First-principles data

When trigonal LiAgTc2O8 (space group P-3m1) is calculated with DFT-HSE06, the calculated least direct gap is 3.57 eV and the calculated band gap with spin-orbit coupling is 3.50 eV.
We ran DFT-HSE06 on rhombohedral Sc2AlCrS6 (space group R3) and found that its calculated least direct gap is 2.52 eV.
We ran DFT-HSE06 on cubic Tl5GaCl8 (space group F-43m) and found that its calculated least direct gap is 4.33 eV, its calculated band gap with spin-orbit coupling is 4.08 eV and its calculated least direct gap with spin-orbit coupling is 4.19 eV.
We ran DFT-HSE06 on K2LiCuF6 (space group Fm-3m) and found that its calculated least direct gap is 4.03 eV.
When triclinic TiVO4 (space group P1) is calculated with r²SCAN+U, the calculated least direct gap is 0.81 eV.
When monoclinic Ag4BeF6 (space group Cc) is calculated with DFT-HSE06, the calculated least direct gap is 2.34 eV and the calculated band gap with spin-orbit coupling is 2.29 eV.
We ran DFT-HSE06 on Ba2BiCl (space group R-3m) and found that its calculated least direct gap is 1.43 eV, its calculated band gap with spin-orbit coupling is 0.75 eV and its calculated least direct gap with spin-orbit coupling is 1.10 eV.
We ran DFT-HSE06 on tetragonal PaAmO4 (space group P4/mmm) and found that its calculated least direct gap is 2.70 eV.
We ran DFT-HSE06 on Li6PbI8 (space group Fm-3m) and found that its calculated least direct gap is 4.04 eV, its calculated band gap with spin-orbit coupling is 3.09 eV and its calculated least direct gap with spin-orbit coupling is 3.52 eV.
We ran DFT-HSE06 on orthorhombic Ho2SiO4S (space group Pbcm) (remark: 4f levels left out) and found that its calculated least direct gap is 3.79 eV.
When monoclinic cesium tetraperoxotungstate (space group P21/c) is calculated with DFT-HSE06, the calculated least direct gap is 4.25 eV, the calculated band gap with spin-orbit coupling is 4.20 eV and the calculated least direct gap with spin-orbit coupling is 4.24 eV.
We ran r²SCAN+rVV10 on rhombohedral Tl3SnBr6 (space group R-3) and found that its calculated least direct gap is 0.71 eV and its calculated band gap with spin-orbit coupling is 0.70 eV.